Compound & System & Functional & Remark & Result \\
\hline
amorphous phase of InGaZnO$_4$ (3 K/ps quench) & O atom (neighbours Ga at 1.90 Å (which has 3 O), Zn at 1.95 Å (4 O), Zn at 2.02 Å (4 O), Zn at 2.04 Å (4 O); 2.84 Å from the defect) at an O vacancy (charge +1; the missing O was bonded to 1 Ga and 3 Zn; nearest metals Ga at 1.8 Å, Zn at 2.1 Å, Zn at 2.9 Å, Zn at 3.1 Å and Ga at 3.3 Å) & DFT-r2SCAN & a learned potential made the glass; it may ionize in a larger cell; this form is never the stable one in HSE06 & integrated s spin density within the atom's PAW sphere 0.007 electrons; p-orbital spin population in the atom's PAW sphere 0.058 electrons \\
amorphous oxide with a metal composition of In:Ga:Zn = 1:4:1 & O atom (neighbours Ga at 1.78 Å (which has 3 O), Zn at 1.90 Å (4 O), In at 2.24 Å (6 O); 3.06 Å from the defect) at an O vacancy (charge +1; the missing O was bonded to 1 In, 1 Ga and 1 Zn; nearest metals Ga at 1.7 Å, In at 2.0 Å, Zn at 2.5 Å, Ga at 3.2 Å and Ga at 3.5 Å) & HSE06 on r2SCAN geometries & a learned potential made the glass; this form is never the stable one in HSE06 & integrated s spin density within the atom's PAW sphere 0.003 electrons; p-orbital spin population in the atom's PAW sphere 0.066 electrons \\
amorphous In-Ga-Zn oxide (In:Ga:Zn = 5:1:6) & In atom (neighbours O at 2.10, 2.12, 2.13, 2.19 and 2.21 Å; nearest metal Zn at 2.97 Å; 4.06 Å from the defect) at an O vacancy (charge +1; the missing O was bonded to 1 In, 1 Ga and 2 Zn; nearest metals Ga at 1.9 Å, In at 2.0 Å, Zn at 2.0 Å, Zn at 2.8 Å and Zn at 2.9 Å) & DFT-r2SCAN & a learned potential made the glass; it may ionize in a larger cell; this form is never the stable one in HSE06 & integrated s spin density within the atom's PAW sphere 0.003 electrons; p-orbital spin population in the atom's PAW sphere 0.001 electrons; d contribution to the atomic spin moment inside the PAW sphere 0.000 electrons \\
amorphous In-Ga-Zn oxide (In:Ga:Zn = 2:1:2) & O atom (neighbours Ga at 1.88 Å (which has 3 O), In at 2.17 Å (5 O), In at 2.18 Å (6 O), Zn at 2.44 Å (6 O); 3.19 Å from the defect) at an O vacancy holding one H (charge 0; as H on metal; the missing O was bonded to 3 In and 1 Ga; nearest metals Ga at 1.8 Å, In at 2.4 Å, In at 2.5 Å, In at 2.6 Å and Ga at 3.4 Å) & HSE06 on r2SCAN geometries & a learned potential made the glass; it may ionize in a larger cell; this form is never the stable one in HSE06 & integrated s spin density within the atom's PAW sphere 0.006 electrons; p-orbital spin population in the atom's PAW sphere 0.052 electrons \\
amorphous oxide with a metal composition of In:Ga:Zn = 1:3:6 & In atom (neighbours O at 2.05, 2.12, 2.15, 2.25 and 2.27 Å; nearest metal Zn at 3.01 Å; 2.6 Å from the defect) at an O vacancy (charge +1; the missing O was bonded to 3 In and 1 Zn; nearest metals In at 2.3 Å, Zn at 2.5 Å, In at 2.5 Å, In at 2.6 Å and In at 3.0 Å) & LAK on r2SCAN geometries & a learned potential made the glass; it may ionize in a larger cell; this form is never the stable one in HSE06 & integrated s spin density within the atom's PAW sphere 0.011 electrons; p-orbital spin population in the atom's PAW sphere 0.002 electrons; d contribution to the atomic spin moment inside the PAW sphere 0.002 electrons \\
amorphous In-Ga-Zn oxide (In:Ga:Zn = 3:2:1) & In atom (neighbours O at 2.03, 2.06, 2.14 and 2.17 Å; nearest metal In at 3.16 Å; 2.7 Å from the defect) at an O vacancy (charge +1; the missing O was bonded to 2 In, 1 Ga and 1 Zn; nearest metals Ga at 2.0 Å, Zn at 2.5 Å, In at 2.7 Å, In at 3.1 Å and In at 3.6 Å) & LAK on r2SCAN geometries & a learned potential made the glass; it may ionize in a larger cell; this form is never the stable one in HSE06 & integrated s spin density within the atom's PAW sphere 0.004 electrons; p-orbital spin population in the atom's PAW sphere 0.002 electrons; d contribution to the atomic spin moment inside the PAW sphere 0.003 electrons \\
amorphous oxide with a metal composition of In:Ga:Zn = 1:1:2 & O atom (neighbours Zn at 2.06 Å (which has 5 O), In at 2.11 Å (4 O), In at 2.14 Å (5 O), Ga at 2.20 Å (5 O); 2.65 Å from the defect) at an O vacancy (charge +1; the missing O was bonded to 1 In, 1 Ga and 2 Zn; nearest metals Zn at 1.8 Å, In at 2.0 Å, Zn at 2.3 Å, Ga at 2.5 Å and Zn at 3.2 Å) & HSE06 on r2SCAN geometries & a learned potential made the glass; it may ionize in a larger cell; this form is never the stable one in HSE06 & integrated s spin density within the atom's PAW sphere 0.010 electrons; p-orbital spin population in the atom's PAW sphere 0.071 electrons \\
Ga$_2$O$_3$ (amorphous) & Ga atom (neighbours O at 1.83, 1.83, 1.91, 2.06 and 2.12 Å; nearest metal Ga at 3.11 Å; 5.07 Å from the defect) at an O vacancy holding one H (charge 0; as H on metal; the missing O was bonded to 3 Ga; nearest metals Ga at 1.6 Å, Ga at 2.0 Å, Ga at 2.1 Å, Ga at 3.3 Å and Ga at 3.4 Å) & DFT-r2SCAN & a learned potential made the glass; this form is never the stable one in HSE06 & integrated s spin density within the atom's PAW sphere 0.004 electrons; p-orbital spin population in the atom's PAW sphere 0.003 electrons; d contribution to the atomic spin moment inside the PAW sphere 0.001 electrons \\